Calculated properties

InCu$_4$Sc (F$\bar{4}$3m) | r²SCAN | ε$_2$^inter(0.5 eV): 0.01 | ε$_2$^inter(0.75 eV): 8.9 | ε$_2$^inter(1 eV): 47 | ε$_2$^inter(1.25 eV): 91 | ε$_2$^inter(1.5 eV): 75 | ε$_2$^inter(2 eV): 26
CuPd$_6$Sc (Fm$\bar{3}$m) | r²SCAN | spectral reflectance R(λ) at 450 nm: 63 % | spectral reflectance R(λ) at 550 nm: 56 % | spectral reflectance R(λ) at 633 nm: 54 % | spectral reflectance R(λ) at 650 nm: 54 %
Cd$_2$YCsBr$_8$ (C2/m) | r2SCAN+rVV10 | enthalpy of formation: -1.52 eV/atom
Al$_9$Ru$_2$Ca (P6/mmm) | r²SCAN (remark: metallic, and in good metals electrons carry most of the heat) | bulk-to-shear modulus ratio: 1.32 | P-wave velocity V$_P$: 6.81 km/s | transverse sound velocity: 4.18 km/s | Debye velocity: 4.62 km/s | T$_D$: 534 K | κ$_L$,min: 1.3 W/(m·K)